Computed values

Q: What does r2SCAN+rVV10 give for LaBiSe3 (Cmcm)?
A: The calculated density is 6.85 g/cc, the decomposition energy ΔE_d (compound minus competing phases) is 28 meV/atom and the atomisation energy per atom is 4.35 eV/atom.

Q: What does r²SCAN give for scheelite-type rubidium perrhenate?
A: The calculated density is 4.95 g/cc, the decomposition energy ΔE_d (compound minus competing phases) is -184 meV/atom and the atomisation energy per atom is 5.33 eV/atom.
As measured, it has a density of 4.99 g/cm³ (H0_4).